Computed values

- SiAs4Se8 (F-43m, no. 216), (110) face: r2SCAN+rVV10 (remark: perhaps lowered by a distortion) E_surf 0.27 J/m2
- RuV2B2 (Cmmm, no. 65), (131) face: r2SCAN E_surf 3.39 J/m2
- BaCdS2 (Pnma), (001) surface: r2SCAN+rVV10 E_surf 0.69 J/m2
- Ni7Mg2 (C2/m, no. 12), (40-1) face: PBEsol E_surf 2.09 J/m2
- Ni2Mn (Cmmm, no. 65), (511) face: r2SCAN E_surf 2.27 J/m2
- Cd5Te4S (R3m), (11-23) surface: r2SCAN+rVV10 E_surf 0.43 J/m2
- cubic K2SiH6, (110) face: r2SCAN E_surf 0.25 J/m2
- CuHfSi2 (P4/nmm, no. 129), (111) face: r2SCAN E_surf 1.65 J/m2
- Rh3Zr2Hf (Immm, no. 71), (001) face: r2SCAN E_surf 1.63 J/m2
- FeTaB3 (Cmcm, no. 63), (131) face: r2SCAN E_surf 2.20 J/m2
- Fe2HgO4 (Fd-3m, no. 227), (111) face: r2SCAN E_surf 1.12 J/m2
- MnNb8 (I4/mmm, no. 139), (310) face: r2SCAN E_surf 2.41 J/m2
- Bi3SbS6 (P2_1/m, no. 11), (001) face: r2SCAN+rVV10 E_surf 0.32 J/m2
- NbLa2LiO6 (P2_1/c, no. 14), (100) face: r2SCAN E_surf 0.94 J/m2
- IrKSe2 (P-3m1, no. 164), (0001) face: r2SCAN (remark: may be polar) E_surf 1.02 J/m2
- CoTi5 (Cmcm, no. 63), (001) face, nonmagnetic calculation: r2SCAN E_surf 2.12 J/m2
- IrLa4O7 (C2/m, no. 12), (100) face: r2SCAN E_surf 1.03 J/m2
- LaMgNi4 (F-43m), (211) surface, no spin: r2SCAN+rVV10 E_surf 1.80 J/m2
- Co5SiB2 (I4/mcm, no. 140), (001) face: r2SCAN E_surf 2.39 J/m2
- thortveitite-type Sc2Ge2O7, (111) face: r2SCAN E_surf 1.13 J/m2
- Mo5Nb (Cmmm, no. 65), (133) face: r2SCAN E_surf 3.07 J/m2
- low-temperature Al11Mn4, (001) face: r2SCAN E_surf 1.36 J/m2
- Ruddlesden-Popper Fe2Sr3O6 (I4/mmm, no. 139), (001) face: r2SCAN E_surf 0.74 J/m2
- chalcopyrite SnCdP2, (114) face: r2SCAN+rVV10 E_surf 0.93 J/m2